formula, system, functional, remark, result
"wz-GaN:Mg,Mo with 6.25% Mg and 2.08% Mo as percentages of all cation sites", "stress-free, one quasi-random Ga44Mg3MoN48 cell, lowest unconstrained path found for polarization reversal in 48 formula units", HSE06 on r²SCAN+rVV10 geometries, not checked against measurements, polarization reversal barrier 97.8 meV per formula unit
polar o-HfO₂ co-doped on the cation sublattice with Al (6.25%) and V (6.25%), "stress-free, one quasi-random Hf28Al2V2O64 cell, lowest unconstrained path found for polarization reversal in 32 formula units", r²SCAN+rVV10, not checked against measurements; the path passes a structure below both polar states, polarization reversal barrier 11.4 meV per formula unit
polar orthorhombic Hf₀.₅Zr₀.₅O₂ (space group 29) with cation-site Be at 3.12% and compensating O vacancies on 1.56% of the O sublattice, "(001) film at -2% biaxial strain, one quasi-random Zr16Hf15BeO63 cell, uniform polarization reversal through the tetragonal structure", r2SCAN, not checked against measurements, "polarization reversal barrier 45.1 meV per formula unit; reaction energy of polarization switching, E_final − E_initial, without dopant rearrangement 18.1 meV per formula unit; c-axis spontaneous polarization, half the polarization change on switching 49.5 μC/cm²"
polar orthorhombic (Pca21) Hf0.5Zr0.5O2 with Ce on 6.25% of the cation sites, "(001) film at +3% biaxial strain, one quasi-random Hf15Zr15Ce2O64 cell, uniform polarization reversal through the tetragonal structure", PBEsol, "not checked against measurements; the tetragonal structure is no minimum here, so the path may pass by others", "polarization reversal barrier 35.9 meV per formula unit; reaction energy of polarization switching, E_final − E_initial, without dopant rearrangement 2.9 meV per formula unit; c-axis spontaneous polarization, half the polarization change on switching 39.4 μC/cm²"